Formula, Space group, Theory, Theoretical band gap [eV]
SnSiGe2O8, P-1, PBEsol, 1.24